DFT results

monoclinic La2Ni7Al3 (P2/m, #10) / r2SCAN+rVV10 / shear modulus 54 GPa / Young's modulus 142 GPa